According to r²SCAN+rVV10, SiMeCl3 adsorbed on Ru(0001), with a full layer of H in fcc hollows (coverage 0.99 per nm², intact) has a shortest nonbonded H···Ru distance between adsorbate H and surface Ru of 3.08 Å, a largest change in silicon-chlorine bond length on adsorption of 0.005 Å, a largest change in silicon-carbon bond length on adsorption of -0.003 Å and a largest change in carbon-hydrogen bond length on adsorption of 0.001 Å.